Simulation summary

We ran DFT-r2SCAN on AuInSb4Sn4 (space group P2) and found that its density of electronic states g(E) within roughly 0.2 eV on either side of the Fermi level is 0.467 states/eV per atom.